1. Ni3Ge on 3C-SiC(001): r2SCAN meta-GGA interfacial energy per unit area (γ<sub>int</sub>) 1.47 J/m2
2. V<sub>5</sub>Si<sub>3</sub>–InGaAs<sub>2</sub>(110) interface: r2SCAN meta-GGA interfacial energy per unit area (γ<sub>int</sub>) 1.35 J/m2
3. PtSi–Si(100) interface, with interfacial Sn: r2SCAN meta-GGA interfacial energy per unit area (γ<sub>int</sub>) 0.80 J/m2
4. PdH–α-Ga<sub>2</sub>O<sub>3</sub>(0001) interface: r2SCAN meta-GGA interfacial energy per unit area (γ<sub>int</sub>) 0.91 J/m2
5. Ni<sub>2</sub>Si–Si(100) interface, with interfacial Zr: r2SCAN meta-GGA interfacial energy per unit area (γ<sub>int</sub>) 0.96 J/m2
6. Y–ZnTe(001) interface: r2SCAN meta-GGA interfacial energy per unit area (γ<sub>int</sub>) -2.45 J/m2
7. Li on AlP(110): r2SCAN meta-GGA interfacial energy per unit area (γ<sub>int</sub>) -1.96 J/m2
8. TaIr–β-Ga<sub>2</sub>O<sub>3</sub>(010) interface: r2SCAN meta-GGA interfacial energy per unit area (γ<sub>int</sub>) 1.33 J/m2
9. ReO<sub>3</sub>–4H-SiC(0001) interface: r2SCAN meta-GGA interfacial energy per unit area (γ<sub>int</sub>) -3.41 J/m2
10. YB<sub>12</sub>–Ga<sub>2</sub>AsP(110) interface: r2SCAN meta-GGA interfacial energy per unit area (γ<sub>int</sub>) 1.65 J/m2
11. IrSi–AlGaAs<sub>2</sub>(110) interface: r2SCAN meta-GGA interfacial energy per unit area (γ<sub>int</sub>) 1.35 J/m2
12. LaOs2 on AlGaN2(0001): r2SCAN meta-GGA interfacial energy per unit area (γ<sub>int</sub>) 0.48 J/m2
13. CaAu<sub>5</sub>–4H-SiC(000-1) interface: r2SCAN meta-GGA interfacial energy per unit area (γ<sub>int</sub>) 1.36 J/m2
14. FeB4 on 3C-SiC(001): r2SCAN meta-GGA interfacial energy per unit area (γ<sub>int</sub>) 2.19 J/m2
15. Ni<sub>3</sub>Sb–GaN(0001) interface: r2SCAN meta-GGA interfacial energy per unit area (γ<sub>int</sub>) 1.52 J/m2
16. Li on ZnS(001): r2SCAN meta-GGA interfacial energy per unit area (γ<sub>int</sub>) -4.42 J/m2